Calculated properties

| Crystal | Symmetry | System | Functional | Remark | Result |
|---|---|---|---|---|---|
| (10$\bar{1}$0)-oriented GaN whose outermost Ga atoms each carry one NH$_{2}$ and whose outermost N atoms each carry one H | - | C atom (in C2H3O2, which has no bond to the surface; bonded to 2 O and C) of reacted acetic acid (split into C2H3O2 (with no bond to the surface) and H (on N)), adsorbate coverage of 1.01 per nm² | HSE06 ΔSCF on r2SCAN+rVV10 geometries | its lab check passed, but had no case like this; other products may be lower | BE(C 1s) relative to E$_{vac}$ of the surface prior to adsorption (single-line experimental calibration) 292.29 eV |
| CuCl(110) | - | reaction Cu(NMe2)* → Cu vacancy + Cu(NMe2)(g) at a top Cu atom (originally bonded to 3 Cl), in-plane supercell area: 1.60 nm2 | r2SCAN+rVV10 | not checked against measurements; the whole slab distorted, so it may not be the real surface | etch product desorption energy 3.56 eV |
| Al$_{2}$O$_{3}$/In$_{0.5}$Ga$_{0.5}$As(001) with the substrate ending in a cation plane | - | In atom (bonded to 1 O at 2.37 Å, 2 As at 2.77 to 2.79 Å and 1 Al at 2.79 Å; 1.4 Å from the defect's centre; 0.1 Å into the amorphous Al2O3 from the interface) at an O vacancy (charge 0; 0.8 Å into the amorphous Al2O3 from the interface) in a stack | r2SCAN ΔSCF on HSE06 geometries | atoms' shifts narrowly missed their lab check; one small model of the interface; the alloy is an ordered stand-in; atoms move off their sites; includes this model's interface dipole | In 3d binding energy shift referenced to the average in the interior of defect-free In$_{0.5}$Ga$_{0.5}$As 0.02 eV |
| MoC | P-6m2 | Zn migration by the vacancy mechanism, on C's site, paired with a vacancy of C | PBEsol on r2SCAN geometries | the same calculation in r2SCAN missed its lab check | Q at fixed vacancy concentration 1.65 eV |
| 4-layer GaSe stack in AbbA BccB CaaC BccB stacking order | - | site letters run upward through the stack, cations lowercase and anions uppercase | HSE06 on r2SCAN+rVV10 geometries | not checked against measurements | theoretical band gap E$_{g}$ 2.1 eV |
| freestanding ZrO$_{2}$ membrane with (101) faces and 6 cation layers, derived from the polar oIII polymorph (Pca2_1) | - | P along [001], double-sided H$_{2}$O adsorption (3 per face) with 1 H⁺ removed at P+ and re-adsorbed at P−, all per 37 Å² cell | HSE06 on r2SCAN+rVV10 geometries | not checked against measurements | surface energy σ (mean of both faces, relative to the crystal and free H2O at 0 K) 0.0 J/m^2 |
| zircon (ZrSiO$_{4}$) | - | lithium on the silicon site (Li$_\text{Si}$), optimal growth conditions for doping, Li at -3 eV and Si at -7.11 eV on a chemical-potential scale where the pure elements are 0 | r2SCAN with HSE06 band edges | an unsure finite-size correction; not checked against measurements | E$_{f}$(q = -3, E$_{F}$ = E$_{VBM}$) 11.71 eV; energy of defect formation with the Fermi level at the gap centre 2.04 eV |
| gas-phase dissociative electron attachment e⁻ + Mg(EtCp)F → MgF⁻ + EtCp | - | - | CCSD(T)//ωB97X-D3(BJ) | not checked against measurements | thermodynamic threshold (T = 0 K) 2.16 eV |